Computed values

With HSE06 ΔSCF on r²SCAN+rVV10 geometries, we obtain for a C atom (in C7H5O2Ru; bonded to H, 2 C and Ru; one of 5 alike) of the adsorbed product of the step O-H* + RuCpEt(CO)2 → O-Ru(C5H5)(CO)2* + C2H6 on α-cristobalite SiO₂(101) surface with 4.9 single silanol groups per nm² (at a coverage of 0.61/nm²) (remark: not checked against measurements; the product may have lower forms) a core-level C 1s binding-energy shift (relative to C bonded to H, 2 C and Ru in gaseous RuCpEt(CO)2) of 0.64 eV.